First-principles data

When an O atom (bonded to 1 Ga and 2 Zn; 3.80 Å from the defect) at an O vacancy holding two H (charge +2; as one H on metal and a hydroxyl; the missing O was bonded to 1 In, 1 Ga and 2 Zn; nearest metals Ga at 1.8 Å, Zn at 2.1 Å, In at 2.3 Å, Zn at 2.5 Å and Zn at 3.3 Å) in amorphous InGaZnO4 generated with a cooling rate of 270 K/ps is calculated with LAK on r2SCAN geometries (remark: such values missed their lab check; a learned potential made the glass), the NQCC C_Q for ¹⁷O is 3.90 MHz.
We ran LAK on r2SCAN geometries on an O atom (bonded to 4 In; 2.86 Å from the defect) at an O vacancy (charge +2; the missing O was bonded to 3 In and 1 Zn; nearest metals Zn at 2.1 Å, In at 2.4 Å, In at 2.7 Å, In at 2.8 Å and Ga at 3.2 Å) in amorphous In-Ga-Zn oxide (In:Ga:Zn = 4:1:1) (remark: such values missed their lab check; a learned potential made the glass; includes a lasting rearrangement of the glass) and found that its NQCC C_Q for ¹⁷O is -1.04 MHz.
We ran r2SCAN on an O atom (bonded to 3 Ga at 1.84 to 1.94 Å) (the highest in coupling of 3 such) in amorphous oxide of Ga and Zn in the atomic ratio 5:1 (sample 1, generated by quenching, no defect introduced) (remark: such values missed their lab check; a learned potential made the glass) and found that its NQCC C_Q for ¹⁷O is 6.72 MHz and its electric field gradient asymmetry parameter is 0.22.
When an O atom (bonded to 1 Ga and 2 Zn; 3.11 Å from the defect) at interstitial H (charge -1; as a hydroxyl; nearest metals Zn at 2.2 Å, Zn at 2.4 Å, Zn at 2.4 Å, Ga at 2.6 Å and In at 2.9 Å) in amorphous 1:1:4 indium-gallium-zinc oxide is calculated with r2SCAN (remark: such values missed their lab check; a learned potential made the glass; it may ionize in a larger cell; metals trap two of the electrons, and in HSE06 such forms are almost never as stable as charge +1), the NQCC C_Q for ¹⁷O is 3.97 MHz and the electric field gradient asymmetry parameter is 0.12.
When an O atom (bonded to 1 Ga and 3 Zn; 3.89 Å from the defect) at interstitial H (charge +1; as a hydroxyl; nearest metals Zn at 2.6 Å, In at 2.6 Å, In at 2.8 Å, Zn at 2.8 Å and Ga at 3.0 Å) in amorphous In-Ga-Zn oxide (In:Ga:Zn = 1:1:2) is calculated with HSE06 on r2SCAN geometries (remark: such values missed their lab check; a learned potential made the glass), the NQCC C_Q for ¹⁷O is 1.89 MHz.
We ran r2SCAN on an O atom (bonded to 2 In, 1 Ga and 1 Zn; 3.52 Å from the defect) at an O vacancy holding one H (charge +1; as H on metal; the missing O was bonded to 2 In and 2 Zn; nearest metals In at 2.1 Å, In at 2.3 Å, Zn at 2.5 Å, Zn at 3.1 Å and In at 3.7 Å) in amorphous 2:1:2 indium-gallium-zinc oxide (remark: such values missed their lab check; a learned potential made the glass) and found that its NQCC C_Q for ¹⁷O is 0.92 MHz and its electric field gradient asymmetry parameter is 0.22.
We ran LAK on r2SCAN geometries on an O atom (bonded to 2 Ga and 1 Zn at 1.85 to 2.05 Å) in amorphous oxide of Ga and Zn in the atomic ratio 2:1 (sample 2, generated by quenching, no defect introduced) (remark: such values missed their lab check; a learned potential made the glass) and found that its NQCC C_Q for ¹⁷O is 4.71 MHz.
When an O atom (bonded to 1 Ga and 2 Zn; to 1 In, 1 Ga and 2 Zn without the defect; 2.92 Å from the defect) at an O vacancy (charge +2; the missing O was bonded to 1 In, 1 Ga and 1 Zn; nearest metals Zn at 2.4 Å, Ga at 2.7 Å, In at 2.8 Å, Zn at 3.2 Å and Zn at 3.3 Å) in amorphous 5:1:6 indium-gallium-zinc oxide is calculated with r2SCAN (remark: such values missed their lab check; a learned potential made the glass), the NQCC C_Q for ¹⁷O is 4.05 MHz and the electric field gradient asymmetry parameter is 0.72.
We ran LAK on r2SCAN geometries on an O atom (bonded to 1 In and 2 Ga; 3.88 Å from the defect) at interstitial H (charge -1; as H on metal; nearest metals Ga at 1.7 Å, In at 2.0 Å, Ga at 2.7 Å, In at 3.3 Å and In at 3.3 Å) in amorphous oxide of In and Ga in the atomic ratio 1:1 (remark: such values missed their lab check; a learned potential made the glass; usually not the lowest form at this charge) and found that its NQCC C_Q for ¹⁷O is 5.53 MHz.
We ran LAK on r2SCAN geometries on an O atom (bonded to 4 In; 3.89 Å from the defect) at an O vacancy (charge +2; the missing O was bonded to 4 In; nearest metals In at 2.0 Å, In at 2.4 Å, In at 2.5 Å, In at 2.7 Å and In at 3.2 Å) in amorphous form of In2O3 (remark: such values missed their lab check; a learned potential made the glass; includes a lasting rearrangement of the glass) and found that its NQCC C_Q for ¹⁷O is -2.68 MHz.
When an O atom (bonded to 2 In and 2 Ga; 3.16 Å from the defect) at interstitial H (charge -1; as H on metal; nearest metals In at 1.8 Å, Ga at 2.1 Å, Ga at 3.1 Å, Ga at 3.4 Å and Ga at 3.7 Å) in amorphous In-Ga oxide (In:Ga = 1:2) is calculated with HSE06 on r2SCAN geometries (remark: such values missed their lab check; a learned potential made the glass; usually not the lowest form at this charge), the NQCC C_Q for ¹⁷O is 2.84 MHz.
We ran r2SCAN on an O atom (bonded to 2 In and 2 Zn at 2.13 to 2.25 Å) in amorphous 2:1:3 indium-gallium-zinc oxide (sample 2, generated by quenching, no defect introduced) (remark: such values missed their lab check; a learned potential made the glass) and found that its NQCC C_Q for ¹⁷O is 3.04 MHz and its electric field gradient asymmetry parameter is 0.54.
We ran LAK on r2SCAN geometries on an O atom (bonded to 1 Ga and 2 Zn; 3.07 Å from the defect) at interstitial H (charge +1; as a hydroxyl; nearest metals Ga at 2.4 Å, Zn at 2.5 Å, Zn at 2.6 Å, Ga at 2.8 Å and Zn at 3.1 Å) in amorphous oxide of Ga and Zn in the atomic ratio 1:2 (remark: such values missed their lab check; a learned potential made the glass) and found that its NQCC C_Q for ¹⁷O is 4.63 MHz.
When an O atom (bonded to 4 Zn; 3.00 Å from the defect) (the higher in coupling of 2 such) at interstitial H (charge -1; as a hydroxyl; nearest metals Zn at 2.3 Å, Zn at 2.3 Å, In at 2.5 Å, Zn at 2.6 Å and Zn at 2.6 Å) in amorphous oxide of In and Zn in the atomic ratio 1:5 is calculated with LAK on r2SCAN geometries (remark: such values missed their lab check; a learned potential made the glass; it may ionize in a larger cell; metals trap two of the electrons, and in HSE06 such forms are almost never as stable as charge +1; includes a lasting rearrangement of the glass), the NQCC C_Q for ¹⁷O is 2.53 MHz.
We ran r2SCAN on an O atom (bonded to 2 In and 2 Ga at 1.82 to 2.26 Å) in amorphous 2:2:1 indium-gallium-zinc oxide (sample 5, generated by quenching, no defect introduced) (remark: such values missed their lab check; a learned potential made the glass) and found that its NQCC C_Q for ¹⁷O is -2.93 MHz and its electric field gradient asymmetry parameter is 0.16.
When an O atom (bonded to 3 In and 1 Zn; 2.75 Å from the defect) at interstitial H (charge -1; as H on metal; nearest metals Zn at 1.6 Å, Ga at 1.8 Å, In at 3.0 Å, In at 3.2 Å and Zn at 3.3 Å) in amorphous In-Ga-Zn oxide (In:Ga:Zn = 2:1:1) is calculated with HSE06 on r2SCAN geometries (remark: such values missed their lab check; a learned potential made the glass; usually not the lowest form at this charge), the NQCC C_Q for ¹⁷O is 3.94 MHz.